crystal; symmetry; system; experiment; functional; remark; result
Y2CH2; P-3m1; (11-20) face, 7.3 Å thick; -; DFT-PBEsol; doubtful: the gap is so narrow that the bands may be crossed or inverted; calculated smallest direct gap 0.128 eV
δ-gallium selenide; -; 2D form, 1-layer; -; PBE+D3(BJ); -; cleavage energy 0.30 J/m²
ReAg2Cl6; R-3; 2D form, 1-layer; -; rev-vdW-DF2; -; cleavage energy 0.26 J/m²
SiGe7; P-43m; -; -; GFN1-xTB (tight binding); -; "transverse speed of sound in a polycrystal 2.749 km/s; elastic Debye temperature 316.4 K"
In2AlN3; Cmc21; -; -; HSE06@PBE; -; calculated smallest direct gap 1.849 eV
CaZn2As2; P-3m1; (11-20) face, 6.3 Å thick; -; PBE+D3; -; ionization energy 4.28 eV
ordered Ge0.5Si2.5N4; I-4; neutral Si monovacancy (site 2 of 2), 28-atom supercell, referenced to the pure elements; -; MACE-MPA-0 (machine-learned potential); -; formation energy 9.44 eV
antifluorite rubidium sulfide; Fm-3m; (111) face, 13.6 Å thick; -; HSE06@PBE; -; ionization energy 3.64 eV
rutile vanadium dioxide; P42/mnm; (100) face, 6.8 Å thick; VO2 (P21/c): work function 4.81 eV; DFT-PBEsol; -; work function 5.71 eV
C40 VSi2; P6422; (0001) surface, 4.2 Å film; -; PW91; -; density of states within about 0.2 eV of the Fermi level 0.820 states/eV per atom
CdI2-type nickel dioxide; -; -; -; PBE+D2; -; calculated smallest direct gap 0.908 eV
Fe2CoMn2; I4mm; Cu substituting for Mn (8-fold site), 1 out of 10; -; DFT-PBEsol; -; "density of states within about 0.4 eV of the Fermi level 1.138 states/eV per atom; spin polarisation near the Fermi level 36.55 %; net spin moment of the cell 42.6 μB; largest spin moment on one atom 2.395 μB"
Mg2SSe; R-3m; (11-20) surface, 9.4 Å film; -; DFT-r2SCAN; -; ionization energy 5.07 eV
FeBiI; Pmn21; (100) surface, 3.7 Å film; -; DFT-PBE; -; "density of states within about 0.2 eV of the Fermi level 1.054 states/eV per atom; spin polarisation near the Fermi level -36.17 %; largest spin moment on one atom 2.775 μB"
Hf5C2N3; C2/m; P substituting for N (site 2 of 2), 1 in 9; -; DFT-PBEsol; -; substitution energy 3.05 eV
Si7C; -; sheet; -; GFN1-xTB (tight binding); -; mean in-plane Young's modulus of the sheet 58.14 N/m
TeMoO6; P4mm; -; -; PET-OMAD-S (machine-learned potential); -; highest zone-centre vibration of the computed cell 919.8 cm⁻¹
ordered Ba0.75Sr0.25; Fm-3m; (110) face, 6.8 Å thick; -; rSCAN; doubtful: it includes the strain energy of another functional's geometry; surface energy 0.33 J/m²
dimanganese antimonide; P4/nmm; (100) face, 3.9 Å thick; -; SevenNet-l3i5 (machine-learned potential); not the ground state; surface energy 1.01 J/m²
PdZrWS6; Cm; Bi substituting for S (site 3 of 6), 1 out of 18; -; DFT-PBE; doubtful: it includes the strain energy of another functional's geometry; substitution energy 1.11 eV
Sb2S3; -; Sn substituting for Sb (3-fold site) in a sheet, 1 in 12; -; DFT-PBEsol; -; "calculated widest gap near the Fermi level 0.790 eV; calculated gap between filled and empty levels 0.000 eV"
In4As2NSb; Pm; -; -; DFT-PBE; -; formation energy 0.01 eV per atom
Cu2AlInF8; Immm; -; -; SevenNet-l3i5 (machine-learned potential); -; formation energy -2.31 eV per atom
NbMoCr2N2; P4mm; (110) surface, 6.4 Å film; -; DFT-PBEsol; doubtful: it includes the strain energy of another functional's geometry; surface energy 2.25 J/m²
ordered Hg0.5Zn0.5S; P3m1; (11-20) face, 3.9 Å thick; -; DFT-PBEsol; -; ionization energy 6.08 eV
Nb2CO; P-6m2; (11-20) face, 9.0 Å thick; -; DFT-PBE; -; density of states within about 0.2 eV of the Fermi level 0.645 states/eV per atom
RuCuAl4; R-3m; (11-20) face, 8.2 Å thick; -; DFT-PBE; -; surface energy 1.32 J/m²
bismuth phosphate; Cmcm; (001) face, 14.4 Å thick; -; HSE06@PBE; -; electron affinity 3.02 eV
beta-beryllium oxide; -; Zn substituting for Be, 1 out of 16; undoped BeO (P63mc): band gap 10.6 eV; HSE06@PBE; -; "calculated widest gap near the Fermi level 7.934 eV; calculated gap between filled and empty levels 7.934 eV"
rutile-type silica; -; (001) face, 16.2 Å thick; SiO2 (phase not stated): mean surface energy 0.287 J/m² (surface free energy in vacuo); DFT-PBE; -; surface energy 2.55 J/m²
Hf2Ti2CN; Cmmm; (010) face, 3.8 Å thick; -; DFT-PBE; -; "mean distance to the nearest neighbour 2.138 Å; distance between the film's outermost nuclei 2.971 Å; shortest distance between two atoms 2.094 Å"
Rh2Al9; -; (001)-oriented slab, thickness ~9 Å, Ni replacing the outermost Al atoms; -; DFT-PBEsol; -; work function 4.55 eV